Simulation summary

* methylated amorphous SiO2 with 2.8 × 10¹⁴ Si-CH3/cm² and 1.4 × 10¹⁴ OH/cm² (SiOCH model), 1-octanethiol adsorbed, 10 Pa gas pressure, 2.90 nm² cell: transition-state theory on rev-vdW-DF2//r²SCAN+rVV10 (remark: not checked against measurements; one patch of a glass that a learned potential made; the slab may have a lower form) log10 of the equilibrium fractional coverage by the intact molecule, ignoring reactions (250 °C) -7.5